Simulation summary

Crystal & Case & Theory & Vertical ionisation energy (VIE) [eV] \\
\hline
gaseous Mo(MeCp) & name: (methylcyclopentadienyl)molybdenum & B2GP-PLYP-D3(BJ)//ωB97X-D3(BJ) & 5.92 \\
gaseous ZrF3Cl & name: chlorotrifluorozirconium & PBE0-D3(BJ)//ωB97X-D3(BJ) & 12.47 \\